First-principles data

Compound	Functional	Remark	Shortest bond from adsorbate Mo to surface Mo [Å]	Shortest bond from adsorbate O to surface Mo [Å]	Mo-O bond length within the adsorbate [Å]	O-H bond length within the adsorbate [Å]
Mo(OH)/Mo(321)	rev-vdW-DF2	some starts fell apart, so it may be short-lived	2.37	2.18	2.26	0.97